Computed values

aqueous-phase reaction of HF, aided by H3O⁺, with the silicon nitride model compound SiF3-NHSiF3 to break the Si–N bond, 3 further explicit waters, etchant at 1 mol/L, its parts already together, associative path | ωB97M-V/C-PCM//B3LYP-D4 (remark: this method missed its lab check; a structure keeps a stray imaginary mode) | free energy of the product complex with respect to the isolated reactants at 25 °C -34.0 kJ/mol